DFT results

CuAu-I ordered InGaAs2 (space group No. 115), Vac_As-H_i, ordered alloy, lowest-energy configuration for each charge state by DD-r2SCAN (remark: not checked against measurements) → transition level above valence band (+2/0) 0.27 eV, pressure coefficient of the transition level's height above the valence band (+2/0) -56 meV/GPa, pressure coefficient of the transition level's depth below the conduction band (+2/0) 156 meV/GPa
loss of one B atom from adsorbed BBB to the Ru(0001) surface, leaving B2* and B* by harmonic transition-state theory on optB88-vdW//rev-vdW-DF2 (remark: the same calculation in rev-vdW-DF2 missed its lab check on barriers) → log10 of the forward rate constant in s⁻¹ (200 °C) 4.6, log10 of the forward rate constant in s⁻¹ (300 °C) 6.1, log10 of the forward rate constant in s⁻¹ (400 °C) 7.2, log10 of the backward rate constant in s⁻¹ (300 °C, per site at unit coverages) 8.9
H at an interstitial site in amorphous In-Ga oxide (In:Ga = 1:5 at. ratio), charge +1, hydroxyl O bonded to Ga at 2.19 Å and In at 2.25 and 2.31 Å, next O at 2.19 Å from H by r2SCAN (remark: a learned potential made the glass; this method's wavenumbers just missed their lab check) → harmonic O-H stretch wavenumber 3616 cm-1, O-H bond length 0.971 Å, Bader charge of H 0.56 e
orthorhombic Hf0.5Zr0.5O2 MIM structure (W(001) electrodes, O excess of 6.0 atoms/nm²), Zr atom (bonded to 7 O at 2.08 to 2.60 Å; 3.4 Å from the defect's centre; 2.9 Å into the orthorhombic Hf0.5Zr0.5O2 from the electrode's outer plane that the polarization points towards) at H on O's site (1.1 Å outside the electrode's outer plane that the polarization points towards) in a stack by r2SCAN ΔSCF (remark: atoms' shifts narrowly missed their lab check; one small model of the interface; the stack has a lower, rebuilt form; includes a wider rearrangement of the stack; without the defect, a final state screened by an electron from the metal, up to 1 eV under the poorly screened one; a final state screened by an electron from the metal, up to 1 eV under the poorly screened one) → core-level Zr 3d binding-energy shift (relative to the same atom without the defect) 0.18 eV
gas-phase reaction Ru(cymene)(chd) → Ru(cymene) + chd, chd: 1,3-cyclohexadiene, cymene: p-cymene by a collision-limit estimate on CCSD(T)//PBE0-D3(BJ) with Lindemann falloff (remark: not checked against measurements; the products need a change of spin) → log10 of an upper bound on the rate constant in s⁻¹ (300 °C, in 100 Pa of N2) -13.8
cubic RhAl (space group No. 221), isolated 0.63 nm thick (110) slab, 3 atomic planes, ordered array of 8 N adatoms per nm² on the upper surface by r2SCAN (remark: magnetic here, unlike the bulk, perhaps spuriously; the adsorbed layer is unstable against desorbing as molecules) → height of N above the film's highest atom 0.77 Å, shortest distance from adsorbed N to Al 1.81 Å, shortest distance from adsorbed N to Rh 1.99 Å
protolytic elimination of HI from SiH2I2 + HCOOH to form SiH2IOCHO in the gas phase by transition-state theory with Eckart tunneling on CCSD(T)//ωB97X-D3(BJ) (remark: the same calculation in ωB97M-V missed its lab check on rates; its basis overbinds saddles with such heavy atoms, so the barrier is probably too low) → log10 of the rate constant in cm³ molecule⁻¹ s⁻¹ (100 °C, high-pressure limit) -25.0, log10 of the rate constant in cm³ molecule⁻¹ s⁻¹ (200 °C, high-pressure limit) -22.8, log10 of the rate constant in cm³ molecule⁻¹ s⁻¹ (300 °C, high-pressure limit) -21.3, log10 of the rate constant in cm³ molecule⁻¹ s⁻¹ (400 °C, high-pressure limit) -20.3
gaseous Zr(SiMe3)Cl3⁺, doublet, cation of: trichloro(trimethylsilyl)zirconium by ωB97X-D3(BJ) → zero-point energy 3.123 eV
single gas-phase pair of neutral Sc and Br atoms, vs. Ecm, classical scattering on the repulsive part of V(r), lowest state found by scalar-relativistic CCSD(T) (remark: not checked against measurements; less sure, as one determinant describes the pair poorly) → momentum-transfer cross section (at 100 eV) 4.16 Å², momentum-transfer cross section (at 300 eV) 2.46 Å², momentum-transfer cross section (at 1000 eV) 1.20 Å², momentum-transfer cross section (at 3000 eV) 0.587 Å²
the gas-phase reaction TiCp(OMe)3 + H2 → TiCpH(OMe)2 + MeOH by r2SCAN-D4//PBE0-D3(BJ) (remark: not checked against measurements) → reaction enthalpy at 298 K 129.0 kJ/mol
a-MoO3 with 4.1 OH/nm² (Mo native oxide model), reaction [C4H9S]* + MoCl5 → Cl* + [C4H9S]MoCl4 at a full inhibitor layer of butanethiol (bound by BuSH + OH* → C4H9S* + H2O; 4.1 per nm²), simulation cell cross-section 1.46 nm² by HSE06-D3(BJ)//r2SCAN+rVV10 (remark: not checked against measurements; a lower path may exist; from a constrained structure, not a true saddle; one patch of a glass that a learned potential made) → transition-state energy (relative to the separated reactants) 0.82 eV, activation barrier (from the adsorbed state) 1.72 eV
gas-phase reaction HfCl4 + SiH(OSiH3)3 → Hf(Si(OSiH3)3)Cl3 + HCl, second reactant: a molecular model of a hydride; surface modeled: silica by ωB97M-V on a saddle from the learned potential OrbMol-v2 (remark: not checked against measurements; DFT didn't confirm this saddle) → transition-state electronic energy relative to the separated reactants (singlet path) 133.1 kJ/mol
Si(111), with one H on each top Si atom, etch step (*Si)3Si• + Cl2(g) → (*Si)3SiCl + Cl(g) (the dangling bond taking Cl from Cl2), 1.15 nm² cell by r2SCAN+rVV10 (remark: not checked against measurements; other bonds change too; without the halogen atom's spin-orbit coupling) → reaction energy (from the separated reactants to the separated products) -1.72 eV, reaction energy (from the separated reactants to the adsorbed products, before desorption) -3.27 eV
bare NiAl(110) surface, N atom (bonded to 2 C and Si) of intact adsorbed SiH(NMe2)3, adsorbate coverage of 1.08 per nm² by RPBE ΔSCF on r2SCAN+rVV10 geometries (remark: not checked against measurements; at best metastable, as a reacted form is lower; the hole is probably overscreened in this small cell; a charge-transfer final state, so the main line may lie higher) → core-level N 1s binding-energy shift (relative to N bonded to 2 C and Si in gaseous SiH(NMe2)3, after adding the adsorbate-free surface's work function) 0.99 eV
O vacancy occupied by two H in amorphous In-Ga oxide with In:Ga = 3:1, average over sites by HISS (remark: a learned potential made the glass; not checked against measurements) → reaction energy per H of filling the vacancy from H2 gas (negative if favourable) (charge 0 when empty and 0 when filled, Fermi level at the conduction band minimum) 0.01 eV, reaction energy per H of filling the vacancy from H2 gas (negative if favourable) (charge +2 when empty and 0 when filled, Fermi level at the conduction band minimum) 0.12 eV
wurtzite-type AlN with beryllium substituted on 12.5% and silicon on 12.5% of the cation sites, zero stress, one Al36Be6Si6N48 special quasirandom structure (SQS) by r2SCAN+rVV10 → mean Born effective charge of N (perpendicular to c) -2.52 e, mean Born effective charge of N (along c) -2.67 e
the aqueous reaction HF + Si(OH)3(OSi(OH)(OSi(OH)3)2) → Si(OH)4 + Si(OH)3(OSiF(OH)(OSi(OH)3)), undissociated molecules at 1 mol/L in pure water, no explicit solvent by PBE0-D3(BJ)/SMD//B3LYP-D4 (remark: checked against only a few measurements; the continuum hydrates HF too weakly) → Gibbs energy of reaction at 25 °C -14.0 kJ/mol
substitutional Al at a top-layer Sc site of the Sc-terminated ScSi(010) surface, axes c < a < b by RPBE on rescaled rev-vdW-DF2 geometries (remark: the same calculation in rev-vdW-DF2 missed its lab check on pure metals) → substitution energy (Al taken from solid Al, Sc returned to solid Sc) 1.86 eV
dissociation step *CH2C(C)O → *CH2CO + *C on the (111) facet of Pt by optB88-vdW//rev-vdW-DF2 (remark: the same calculation in rev-vdW-DF2 missed its lab check) → activation barrier from the adsorbed reactant 0.73 eV
antiparallel bilayer SnS2 halfway between the AbC AcB and AbC BaC stackings, under 4 GPa of vertical compressive stress, atomic planes lettered upward, capitals mark anions by optB86b-vdW (remark: not checked against measurements; sensitive to the choice of valence shells) → energy (enthalpy) relative to AbC AcB stacking 57.24 meV per unit cell, interlayer spacing between the facing atomic planes 2.634 Å
substitutional Mn on the Al site at the Σ5(310)[001] symmetric tilt grain boundary of CsCl-type RuAl, segregant areal density 1.18 nm^-2 by PBEsol + Landauer transport (remark: the same calculation in r2SCAN missed its lab check on pure metals' clean boundaries; what a magnetic solute adds depends strongly on the functional; may not be converged) → specific resistance of one spin channel alone (spin up) 4.50 fΩ m², specific resistance of one spin channel alone (spin down) 4.45 fΩ m²
a-InGaZnO4 with 6.9 OH/nm², etch step HF(g) → F (on 1 Ga) + H (on 1 O) (HF splitting its H-F bond, starting over Ga and O), 1.16 nm^2 surface supercell by rev-vdW-DF2//r2SCAN+rVV10 (remark: not checked against measurements; one patch of a glass that a learned potential made; the surface is metastable, as it has a lower form) → activation barrier (from the adsorbed state) 0.34 eV, transition-state energy (relative to the separated reactants) -0.43 eV, reverse barrier 0.33 eV
one Cl atom replacing one Si atom 3.1 Å under the Si-terminated (111) face of TiSi2 in the C54 structure, indices refer to a cell with a < b < c by rev-vdW-DF2 (remark: the clean surface is partly reconstructed) → height of Cl above the clean surface's top atoms -3.23 Å, displacement of Cl from the lattice site 0.12 Å, distance from Cl to the nearest Ti 2.47 Å, distance from Cl to the nearest Si 2.73 Å, Bader charge of Cl -0.80 e, largest displacement of a host atom 0.26 Å
CCHNCC on the (111) surface of nickel by r2SCAN+rVV10//rev-vdW-DF2 (remark: the same calculation in rev-vdW-DF2 missed its lab check) → formation energy (against CH4(g), NH3(g) and H2(g)) 7.26 eV